Computed values

| crystal | space group | method | result |
|---|---|---|---|
| sodium hexachlorozirconate | R$\bar{3}$ | MGGAC | hole effective mass (harmonic mean over directions) 1.638 m_e |
| LaLuV2O8 | I-4m2 | HSE06 hybrid DFT | formation enthalpy -3.11 eV atom⁻¹ |